the study of adsorption in HSE06 (starting from r2SCAN's structures) run on La2O2(O2) (C2/m), (11-1) slab finished: adsorption energy of OH by HSE06 = 1.45 eV
DFT (r2SCAN) run on TiSiO4 (F-43m), Se interstitial (Se_i) finished: binding energy of one added Se atom = -1.94 eV, volume that one added Se atom takes up = -52.6 Å³, change of the cell's net moment with one Se atom added = 0.00 μB
DFT (r2SCAN) run on (100) BaCe2O4 surface (Pnma) finished: work function = 1.89 eV
r2SCANh run on ZnSn7Nb8O28 (C2) finished: formation energy = -2.27 eV/atom